{"formula": "low-density non-crystalline InGaZnO4 (mass density 5.24 g/cm³)", "case": "O atom (bonded to 2 Ga and 2 Zn; 3.93 Å from the defect) at an O vacancy (charge +2; the missing O was bonded to 2 In and 2 Zn; nearest metals In at 2.4 Å, Zn at 2.4 Å, Zn at 2.5 Å, In at 2.7 Å and Ga at 3.4 Å)", "xc": "LAK on r2SCAN geometries", "remark": "such values missed their lab check; a learned potential made the glass", "C_Q(¹⁷O) [MHz]": -4.39}